We ran PET-OMat-S (machine-learned potential) on VSi7C8 (P3m1) and found that its lowest optical-branch frequency at the BZ center (negative for an imaginary mode) is 85.06 1/cm.
We ran BEEF-vdW on SnCdGe2As4 (P1) and found that its calculated band gap is 0.00 eV.
When Ta3CrAl2C2 (P3m1) (+1% biaxial strain in the (0001) plane) is calculated with HSE06, the volume per atom is 13.6 Å3/atom.
We ran GFN1-xTB (tight binding) on SnGe (C2/m) and found that its volume per atom is 19.8 Å3/atom.